Crystal; Space group; System; Functional; Remark; Result
amorphous-phase InGaZnO4; -; "O atom (bonded to 2 In and 1 Zn; 1.82 Å from the defect) at interstitial H (charge -1; as a hydroxyl; nearest metals Ga at 2.5 Å, In at 2.6 Å, Zn at 2.8 Å, Zn at 2.9 Å and In at 3.1 Å)"; HSE06 on r²SCAN geometries; "such values missed their lab check; a learned potential made the glass; it may ionize in a larger cell; metals trap two of the electrons, and in HSE06 such forms are almost never as stable as charge +1"; NQCC C_Q for ¹⁷O 3.64 MHz
Si0.5Ge0.5(100), with OH on each dimer's Si and H on its Ge, on alternate sides of the row; -; reaction Ge-H* + aniline → Ge-NHPh* + H2, 1.22 nm² supercell, gas pressure 10 Pa; transition-state theory on optB88-vdW//r²SCAN+rVV10; "r2SCAN+rVV10 missed its lab check on sticking probabilities; one random arrangement of the alloy; with estimated vibrations"; "log10 of net reaction events per site per second at 150 °C, disregarding competing reactions -11.7; log10 of net reaction events per site per second at 250 °C, disregarding competing reactions -9.7; log10 of net reaction events per site per second at 350 °C, disregarding competing reactions -8.4; log10 of net reaction events per site per second at 450 °C, disregarding competing reactions -7.4"
Hf0.5Zr0.5O2 in the tetragonal P42/nmc phase with 3.12% aluminum and 3.12% tantalum substitution on the cation sublattice; -; relaxed lattice parameters and positions (zero stress), one Hf15Zr15AlTaO64 SQS, no configurational averaging; DFT-r2SCAN; "not checked against measurements; the tetragonal cell is distorted, and is tetragonal only on average; the cell is held, and may deform if free"; mean high-frequency relative permittivity 4.86
layered hexagonal (held flat) GaN with Lu on 41.7% of the cation sites; -; stress-free, one quasi-random Ga28Lu20N48 cell; r²SCAN+rVV10; not checked against measurements; "a-axis length 3.571 Å; unit-cell edge c 4.670 Å"
gaseous TaCl4(acac); -; name: (acetylacetonato)tetrachlorotantalum; ωB97M-V//ωB97X-D3(BJ); -; "C 2p character of the orbital vacated on vertical ionization 56 %; O 2p character of the orbital vacated on vertical ionization 31 %; Cl 3p character of the orbital vacated on vertical ionization 8 %; root-mean-square (RMS) radius of the orbital from which the electron is removed in vertical ionization 1.9 Å"
cubic NiAl; Pm-3m; P in an interstitial position, p(P2) = 1 bar, compound formation neglected; r²SCAN+rVV10 on rescaled r²SCAN geometries; not checked against measurements; "log10 of the phosphorus solubility (atoms per host atom) at 100 °C -47.7; log10 of the phosphorus solubility (atoms per host atom) at 400 °C -28.1; log10 of the phosphorus solubility (atoms per host atom) at 800 °C -19.0"
H3PO4-mediated Si–O bond hydrolysis in Si(OSiH3)(OH)F–OSiH3 (SiO2 cluster model) in water; -; with 3 extra explicit water molecules and 1 M etchant, via an associative route; r²SCAN-D4/SMD//B3LYP-D4; "this method missed its lab check; in ωB97M-V/SMD it lies below a neighboring minimum, so is no barrier from that side"; "free energy of the third activated complex (H transfer) relative to the sum of the individual reactant free energies at 25 °C 41.5 kJ mol⁻¹; ΔG_TS4 relative to the sum of the isolated reactants (Si-O scission, T = 25 °C) 48.8 kJ mol⁻¹"
Al(CH3)3I(ads) on Mo(110); -; -; RPBE//rev-vdW-DF2; "the same calculation in rev-vdW-DF2 missed its lab check; an adsorbate has partly split; a pose with a barely broken bond is lower; some starts fell apart, so it may be short-lived"; formation energy w.r.t. Al(s) + CH4(g) + HI(g) + H2(g) 0.42 eV
gas-phase dissociative ionization e⁻ + SnMe(NMe2)3 → SnMe(NMe2)2⁺ + NMe2 + 2 e⁻; -; -; r²SCAN-D4//ωB97X-D3(BJ); not checked against measurements; thermochemical threshold at 0 K 8.30 eV
gaseous Pb(OH)3; -; name: trihydroxolead; PBE0-D3(BJ)//ωB97X-D3(BJ); not checked against measurements; "vertical IE 9.56 eV; AIE 8.73 eV; electron affinity (vertical) 2.84 eV; AEA 3.50 eV; first VDE of the corresponding monoanion 3.86 eV"
tetragonal TiAlN2; I41/amd; bound O–vacancy pair, with the vacancy on the Al site,, O next to 2 Al and 3 Ti and 1 N, host N displaced off the lattice sites, including the vacancy's formation, O taken from H2O with release of H2, removed Al referred to the pure element; r²SCAN+rVV10 on rescaled r²SCAN geometries; "not checked against measurements; a site further from the vacancy may bind it more"; "solution energy without ZPE correction 4.17 eV; E_sol incl. r2SCAN ZPE 3.96 eV"
Pt2Mo-type VNi2; Immm; -; DFT-PBEsol; not checked against measurements; "SF, summed over both spins 45.7 Å⁻²; Fermi velocity averaged over the Fermi surface 3.97 ×10⁵ m/s; N(EF) 0.856 states/(eV atom)"
InP; -; vacancy-vacancy pair (V_{P}–V_{In}), charge -2, atom: In with 4 P at 2.52 to 2.59 Å, 4.0 Å from the defect; PBEsol ΔSCF on r²SCAN geometries; "such values missed their lab check, which had only other elements; one k-point can split like atoms by about 0.3 eV"; In 3d binding energy shift with respect to the pristine bulk -0.67 eV
bare TiN(100); -; "reaction MoOCl4 → MoOCl3* + Cl* at a full inhibitor layer of pyridine (bound by pyridine → C5H4N* + ½ H2; 4.5 per nm²), 1.78 nm² cell"; optB88-vdW//r²SCAN+rVV10; "not checked against measurements; its electronic state is in doubt; the adsorbed precursor is ionized, so this holds only at about one per cell"; activation energy Ea referenced to the adsorbed state 0.91 eV
Cl⁻ formation from gas-phase GeCl3(O2CH)⁻ by neutral loss of GeCl2(O2CH); -; -; ωB97M-V//ωB97X-D3(BJ); not checked against measurements; dissociation energy at 0 K 2.14 eV
F-substituted In2O3 (Ia-3, 2.08% of O atoms replaced, dopant density 9.5×10²⁰ cm⁻³); -; non-SOC calculation, ordered array of neutral impurities, host at its undoped r2SCAN lattice constants; LAK on r²SCAN geometries; the same calculation in HSE06 missed its lab check; calculated doping-induced change in the separation of the host-like conduction and valence band edges -0.045 eV